Crystal	Symmetry	System	Functional	Result
monoclinic Cd₂Hg₂S₃Se	Pm, no. 6	-2.25% equibiaxial strain in (010), other strain components zero	HSE06	avg. NN distance rNN 2.533 angstrom; min. Cd–1NN distance 2.515 angstrom; maximum first-shell Cd–neighbour separation r_max 2.611 angstrom
cubic ScPdLiAl	F4̄3m, no. 216	in the unit cell of ScNiLiAl	r2SCAN	avg. NN distance rNN 2.663 angstrom; average distance from the Pd site to its 8 nearest neighbors 2.663 angstrom
orthorhombic Mn₂Co₃Au₃	Pmmm, no. 47	in the unit cell of Mn₂Pd₃Au₃	PBEsol	avg. NN distance rNN 2.715 angstrom; average distance from the Co site to its 12 nearest neighbors 2.768 angstrom
orthorhombic NbVTi₂O₈	C222, no. 21	in the unit cell of NbWTi₂O₈	r2SCAN	avg. NN distance rNN 1.940 angstrom; average distance from the V site to its 6 nearest neighbors 1.989 angstrom